DFT results

According to HSE06, NaAgCaPbCl6 (space group R3) (remark: doubtful: it includes the strain energy of another functional's geometry) has an energy of mixing ΔE_mix (reference states: Na2CaPbCl6 and Ag2CaPbCl6, both in space group R3) of 0.449 meV atom⁻¹.